Computed values

CoIr<sub>2</sub> in P6<sub>3</sub>mc; r2SCAN; maximum local moment m<sub>max</sub> 2.06 μB; J<sub>s</sub> 0.00 T; abs(P(E<sub>F</sub>)) 0.00 %; FM stabilisation energy against the most favourable competing order -36 meV per magnetic atom
NiPdSi in P4/nmm; the RPA on formation and cohesion (on r2SCAN's orbitals); formation energy E<sub>f</sub> at the RPA level -0.59 eV per atom; cohesive energy E<sub>coh</sub> from ACFDT-RPA 4.69 eV per atom
Ni<sub>2</sub>HfO<sub>4</sub> in P-4m2; r2SCAN+U; maximum local moment m<sub>max</sub> 1.65 μB; J<sub>s</sub> 0.00 T; FM stabilisation energy against the most favourable competing order -110 meV per magnetic atom
BiGeSe<sub>4</sub> in P3; r2SCAN+rVV10; density ρ 6.25 g/cc; energy above the convex hull of competing phases 75 meV per atom; cohesive energy 3.16 eV per atom
Na2MgMn2P2H2 in I4/mmm, (107) surface; r2SCAN (remark: may be polar); surface energy γ 0.7 J/m2
Ti<sub>4</sub>CO<sub>2</sub> in Pmmm, spin-unpolarized; r2SCAN+rVV10; enthalpy of formation -2.0 eV per atom
CuO in P21/c; r2SCAN+U; density ρ 6.34 g/cc; energy above the convex hull of competing phases 28 meV per atom [observed: CuO (C2/c): density = 6.45 g/cm³ (298 K)]
SrMgVF<sub>6</sub> in C2/c; r2SCAN+U; enthalpy of formation -3.7 eV per atom
NaPb in R-3m; r2SCAN+rVV10; density ρ 6.06 g/cc; cohesive energy 2.28 eV per atom; D(E<sub>F</sub>) 0.183 per eV per atom
Sr<sub>2</sub>Th<sub>4</sub>H<sub>13</sub> in Pmmm; r2SCAN; net magnetic moment μ 0.0 μB/atom
Ti<sub>4</sub>Mn<sub>6</sub>AlGe in P-3m1; PBEsol; enthalpy of formation -0.3 eV per atom
Ca3Fe2B4C4P2 in Ccce; r2SCAN; mean atomic volume 12 Å^3/atom
IrSF in Pbcn; r2SCAN+rVV10; enthalpy of formation -0.8 eV per atom
Ge3N4 in P31c; r2SCAN; density ρ 5.24 g/cc; cohesive energy 4.56 eV per atom [observed: density = 5.25 g/cm³ (α)]
CaGa<sub>2</sub>P<sub>2</sub> in P6<sub>3</sub>/mmc; r2SCAN; density ρ 3.83 g/cc; energy above the convex hull of competing phases -34 meV per atom; cohesive energy 3.72 eV per atom [observed: density = 3.853 g/cm³ (hexagonal, single crystal, 200 K, X-ray density)]
ScAl<sub>4</sub>Bi<sub>4</sub> in P2/m; r2SCAN+rVV10; mean atomic volume 26 Å^3/atom
Cu<sub>3</sub>ZnFe<sub>8</sub>O<sub>16</sub> in P1; r2SCAN+U; calculated band gap 0.9 eV
Y<sub>2</sub>ZnNiSe<sub>5</sub> in P6<sub>3</sub>/mmc; r2SCAN+rVV10; enthalpy of formation -1.1 eV per atom
CrAg in P4/nmm; r2SCAN; enthalpy of formation 0.0 eV per atom
CsTaS4 in Cm, start: r²SCAN; GW (G₀W₀@r2SCAN); calculated band gap 2.9 eV
Mn3InGaAs4 in R3m; r2SCAN+rVV10; enthalpy of formation -0.3 eV per atom
Mn2FeGa in Imm2, (100) surface; r2SCAN; WF 4.0 eV
ZrNb<sub>2</sub>Fe<sub>4</sub>Ni in R3m; r2SCAN; shear modulus of elasticity 71 GPa; Young's modulus 185 GPa
Sc<sub>2</sub>TiSnO<sub>6</sub> in P-31c; r2SCAN+rVV10; net magnetic moment μ 0.0 μB/atom
InSn<sub>3</sub>Sb(111) in C2/m; r2SCAN+rVV10; surface energy γ 0.7 J/m2
Ti<sub>2</sub>TaC in Fddd, spin-unpolarized; r2SCAN; enthalpy of formation -0.4 eV per atom
mullite-type PbAlO(BO<sub>3</sub>); r2SCAN+U+rVV10; net magnetic moment μ 0.0 μB/atom
ordered ScSn<sub>0.5</sub>Ge<sub>0.5</sub> in P6<sub>3</sub>/mmc; r2SCAN; net magnetic moment μ 0.0 μB/atom
Co<sub>5</sub>Pd<sub>3</sub> in P4/mmm; r2SCAN; net magnetic moment μ 1.3 μB/atom
Fe3O4 in C2/m; r2SCAN+U; maximum local moment m<sub>max</sub> 3.92 μB; J<sub>s</sub> 0.61 T; FM stabilisation energy against the most favourable competing order -183 meV per magnetic atom [observed: Fe3O4 (Fd-3m): ordered moment = 3.82 μB (for Fe, A site, polarized neutron diffraction); Fe3O4 (spinel, Fd-3m): saturation magnetisation = 0.6 T (298 K)]
Ca2NiN2 in I4/mmm; r2SCAN; density ρ 3.63 g/cc; cohesive energy 4.53 eV per atom
LiLaGe in P-62m, spin-unpolarized; r2SCAN; mean atomic volume 24 Å^3/atom